LiNb2O4 (lithium niobium oxide) in Pnnm, #58
functional: DFT (PBE)
density: 5.30 g/cm³
cohesive energy: 6.40 eV/atom
states at Fermi level: 0.51 per eV per atom

MgOs2Si2 (magnesium osmium silicide) in I4/mmm, #139
functional: DFT (PBE)
volume: 16 Å³ per atom

BiAsBr5Cl in P-1, #2
functional: PBE+D3
formation energy: -0.6 eV per atom

Pb4MnO5 (lead manganese oxide) in P21/m, #11
functional: r2SCAN+U
net magnetic moment: 0.0 μB per atom